1. Cu4SnPbTe6 (Cm): LDA (remark: doubtful: it includes the strain energy of another functional's geometry) E_f 0.0 eV atom⁻¹